DFT results

- triclinic Al2As4Ga3InP2 [P1, No. 1]: PBE m_h* (harmonic average over directions) 0.171 m_0
- monoclinic AgCu3Rh2 [Pm, No. 6]: PBEsol atomic volume 13 A^3/atom
- orthorhombic AsPSnZn [Pmm2, No. 25]: PBE length of lattice vector a 4.124 Å, lattice constant b 4.131 Å, c-axis length 5.802 Å, density ρ 4.872 g cm⁻³, average nearest-neighbour interatomic distance 2.468 Å, minimum first-shell coordination distance d_min of As 2.480 Å
- cubic F6NaSb [Fm-3m, No. 225], +1.6% uniaxial strain along [110]: PBEsol density ρ 2.860 g cm⁻³, average nearest-neighbour interatomic distance 1.958 Å, minimum first-shell coordination distance d_min of F 1.909 Å, longest F bond length in the first coordination shell 1.909 Å, average strain perpendicular to the loading direction -0.590 %
- fluorite CdF2 [Fm-3m, No. 225]: PBE isotropic Poisson ratio (VRH) 0.368, polycrystalline P-wave velocity 4.636 km/s, isotropic aggregate V_S 2.116 km/s, elastic-constant Debye temperature T_D 296.2 K [observed: Poisson's ratio 0.358 (fluorite, 295 K, Hill average of single-crystal constants, ultrasonic pulse), longitudinal speed of sound 4.829 km/s (fluorite, 295 K, Hill average of single-crystal constants, ultrasonic pulse), transverse speed of sound 2.26 km/s (fluorite, 295 K, Hill average of single-crystal constants, ultrasonic pulse), Debye temperature 321.9 K (fluorite, 295 K, from elastic constants, Hill average of single-crystal constants, ultrasonic pulse)]
- monoclinic CoFe3Ni2 [C2/m, No. 12]: PBE mean density of states in a window of roughly ±0.2 eV centred on E_F 0.880 states/eV per atom, spin polarization near the Fermi level -59.89 %, max. atomic spin moment m_s 2.631 μ_B
- tetragonal CaO2 [I4/mmm, No. 139]: LDA atomic volume 11 A^3/atom
- trigonal CdPbSSe [P3m1, No. 156]: r²SCAN softest optical mode frequency at q = 0 (negative if unstable) 19.70 cm⁻¹